Calculations on RbPu2F8 (space group No. 12) with DFT-r2SCAN yield a NN Pu–F separation of 2.30 Å and a NN Rb–F separation of 2.86 Å.
With DFT-r2SCAN, we obtain for Y5Ir4Si10 (space group No. 127) a NN Ir–Si separation of 2.38 Å, a Si–Si nearest-neighbor distance of 2.38 Å and a NN Y–Si separation of 2.88 Å.
With DFT-r2SCAN, we obtain for La2Pt5Al3 (space group No. 72) a NN Pt–Al separation of 2.44 Å and a NN La–Pt separation of 3.19 Å.
Calculations on ordered In0.25Ga0.75 (space group No. 225) with DFT-r2SCAN yield a Ga–Ga nearest-neighbor distance of 2.98 Å and a NN In–Ga separation of 2.98 Å.
With DFT-r2SCAN, we obtain for Ho3CuSnS7 (space group P63) a NN Cu–S separation of 2.21 Å, a NN Sn–S separation of 2.38 Å and a NN Ho–S separation of 2.71 Å.
Calculations on Mg7Au2In (space group No. 139) with DFT-r2SCAN yield a NN Mg–Au separation of 2.71 Å, a NN Mg–In separation of 3.11 Å and a Mg–Mg nearest-neighbor distance of 3.11 Å.
With DFT-r2SCAN, we obtain for Ti7Pd (space group No. 139) a Ti–Ti nearest-neighbor distance of 2.78 Å and a NN Ti–Pd separation of 2.79 Å.
Calculations on FeSeS (space group No. 10) with DFT-r2SCAN yield a NN Fe–S separation of 2.26 Å and a NN Fe–Se separation of 2.32 Å.
Calculations on CoPd2Sn4 (space group No. 166) with DFT-r2SCAN yield a NN Co–Pd separation of 2.61 Å, a NN Co–Sn separation of 2.67 Å and a NN Pd–Sn separation of 2.67 Å.
Calculations on CaZr2F10 (space group No. 15) with DFT-r2SCAN yield a NN Zr–F separation of 1.99 Å and a NN Ca–F separation of 2.26 Å.
With r2SCAN+rVV10, we obtain for SrHgSiS4 (space group No. 40) a NN Si–S separation of 2.11 Å, a NN Hg–S separation of 2.43 Å and a NN Sr–S separation of 3.03 Å.
Calculations on ScZnGe (space group P63/mmc) with DFT-r2SCAN yield a NN Zn–Ge separation of 2.45 Å, a NN Sc–Zn separation of 2.76 Å and a NN Sc–Ge separation of 2.87 Å.
Calculations on Mg3Pt12Ge (space group No. 123) with DFT-r2SCAN yield a NN Mg–Pt separation of 2.77 Å, a NN Pt–Ge separation of 2.77 Å and a Pt–Pt nearest-neighbor distance of 2.77 Å.
Calculations on C26H24Cl2CoN4O8 (space group No. 2) with r2SCAN+rVV10 yield a NN C–Cl separation of 1.74 Å and a NN Co–O separation of 2.07 Å.
Calculations on SrMoO4 (space group C2/m) with DFT-r2SCAN yield a NN Mo–O separation of 1.75 Å and a NN Sr–O separation of 2.41 Å.
With DFT-r2SCAN, we obtain for VMo2C2 (space group No. 166) a NN Mo–C separation of 2.09 Å and a NN V–C separation of 2.10 Å.
With DFT-r2SCAN, we obtain for FeNiPd14 (space group No. 38) a NN Ni–Pd separation of 2.61 Å, a NN Fe–Pd separation of 2.63 Å and a Pd–Pd nearest-neighbor distance of 2.70 Å.
Calculations on NaYCd2O4 (space group No. 139) with DFT-r2SCAN yield a NN Y–O separation of 2.27 Å, a NN Na–O separation of 2.33 Å and a NN Cd–O separation of 2.34 Å.
Calculations on MoCr2Ni9 (space group No. 123) with DFT-r2SCAN yield a NN Cr–Ni separation of 2.47 Å, a NN Mo–Ni separation of 2.51 Å and a Ni–Ni nearest-neighbor distance of 2.51 Å.
With r2SCAN+rVV10, we obtain for ordered Ca4Sb2.5As0.5 (space group No. 82) a NN Ca–As separation of 3.01 Å and a NN Ca–Sb separation of 3.13 Å.
Calculations on Sr2PbZrO6 (space group P21/c) with DFT-r2SCAN yield a NN Zr–O separation of 2.09 Å, a NN Pb–O separation of 2.17 Å and a NN Sr–O separation of 2.51 Å.
Calculations on BaCaCdBi2 (space group No. 36) with r2SCAN+rVV10 yield a NN Cd–Bi separation of 2.93 Å, a NN Ca–Bi separation of 3.22 Å and a NN Ba–Bi separation of 3.52 Å.
Calculations on Li4Ce3USe8 (space group R-3m) with DFT-r2SCAN yield a NN Li–Se separation of 2.90 Å, a NN U–Se separation of 2.95 Å and a NN Ce–Se separation of 2.97 Å.
With DFT-r2SCAN, we obtain for MnZr3S6 (space group No. 36) a NN Mn–S separation of 2.33 Å and a NN Zr–S separation of 2.57 Å.
Calculations on Hg2Ga2Br7 (space group No. 8) with r2SCAN+rVV10 yield a NN Ga–Br separation of 2.28 Å and a Hg–Hg nearest-neighbor distance of 2.76 Å.
Calculations on ZrPd5Al4 (space group No. 123) with DFT-r2SCAN yield a NN Pd–Al separation of 2.59 Å and a NN Zr–Pd separation of 2.97 Å.
Calculations on CaSiO3 (space group No. 74) with DFT-r2SCAN yield a NN Si–O separation of 1.79 Å and a NN Ca–O separation of 2.38 Å.
Calculations on NaAg5Br8 (space group No. 82) with r2SCAN+rVV10 yield a NN Ag–Br separation of 2.68 Å and a NN Na–Br separation of 2.80 Å.
Calculations on ScCoCuIn (space group No. 216) with DFT-r2SCAN yield a NN Co–In separation of 2.75 Å, a NN Sc–Co separation of 2.75 Å and a NN Sc–Cu separation of 2.75 Å.
Calculations on CoZr3S6 (space group No. 148) with DFT-r2SCAN yield a NN Co–S separation of 2.47 Å and a NN Zr–S separation of 2.57 Å.
Calculations on ZnMnO(PO4) (space group No. 15) with r2SCAN+U yield a NN P–O separation of 1.53 Å, a NN Mn–O separation of 1.85 Å and a NN Zn–O separation of 1.88 Å.
With DFT-r2SCAN, we obtain for VMo6 (space group No. 166) a Mo–Mo nearest-neighbor distance of 2.68 Å and a NN V–Mo separation of 2.70 Å.